First-principles data

crystal  space group  functional  calculated band gap [eV]
monoclinic EuO16P4Y3  Cm  r2SCAN  0.76
YAl2N3  Cmc21  HSE06  3.38
monoclinic CuF4Li  P2_1/c  HSE06  3.28
trigonal Cl6KPuRb  P-31c  HSE06  2.88